Q: What does HSE06 give for a Si dangling bond (backed by two C and one N) with added SH near the interface of nitrided SiO2 on 4H-SiC(11-20) (4H-SiC side, 0.7 Å from interface no. 1) (remark: one site in one model; the site was built around H, so may be tight; a lower structure may be missing; its depth differs with its charge; not checked against measurements)?
A: The E_bind (>0 = bound) relative to free SH•, charge 0 before and after is 3.22 eV, the binding energy (positive if bound) relative to a free SH radical (Fermi level at the VBM of 4H-SiC) is 1.83 eV, the binding energy (positive if bound) relative to a free SH radical (Fermi level at mid-gap of 4H-SiC) is 3.22 eV and the binding energy (positive if bound) relative to a free SH radical (Fermi level at the CBM of 4H-SiC) is 2.85 eV.

Task: estimate the HSE06 result for a Si dangling bond (backed by two O and one Si) with added SH near the interface of SiO2 on Si0.75Ge0.25(110) strained to Si (1.4 Å from interface 1 on the amorphous SiO2 side) (remark: one site in one model; the site was built around H, so may be tight; a lower structure may be missing; its depth differs with its charge; not checked against measurements).
Answer: E_bind (>0 = bound) relative to free SH•, charge 0 before and after 2.97 eV, Eb(SH) relative to the isolated SH radical, Eb > 0 if bound, EF = EV of Si0.75Ge0.25 2.62 eV, SH binding energy vs. the free radical, positive when bound, EF at Si0.75Ge0.25 mid-gap 2.97 eV and binding energy (positive if bound) relative to a free SH radical, Fermi level at the CBM of Si0.75Ge0.25 2.97 eV